First-principles data

A surface Cu atom (bonded to H and 2 O; 0.6 Å below the adsorbate-free surface's top heavy atom) beside reacted SiH4 (split into SiH3 (on Cu and O) and H (on Cu)) on clean Cu2O(111) (coverage 0.81 per nm²) was studied in r²SCAN ΔSCF on r²SCAN+rVV10 geometries (remark: its lab check passed, but had no case like this; another termination may be more stable; the surface is metastable, as it has a lower form; includes a rearrangement of the slab; other products may be lower; less sure for a transition metal in a compound), where its EB(Cu 2p3/2) − EB(substrate Cu 2p3/2) equals 0.14 eV, its Cu 2p3/2 initial-state shift vs. the substrate line equals -0.14 eV and its final-state relaxation term in BE(Cu 2p3/2) − BE(substrate Cu 2p3/2) equals 0.28 eV.